Calculated properties

A W interstitial defect in Nb4N3 (I4/mmm) was studied in DFT (r2SCAN) (remark: not checked against measurements), where its solution energy of W relative to bulk W equals 8.05 eV. substitutional N at the O site in a-InGaZnO with In:Ga:Zn = 1:1:4 (at an O site originally bonded to Ga at 1.83 Å, Zn at 1.98 Å, In at 2.05 Å, Fermi level at the conduction band minimum, against ½N2 and ½O2) was studied in hybrid DFT (HSE06) (remark: a learned potential made the glass; not checked against measurements, and a related check on crystals missed; one site in one model), where its formation energy in charge state +1 equals 5.38 eV and its formation energy in charge state -1 equals 4.34 eV.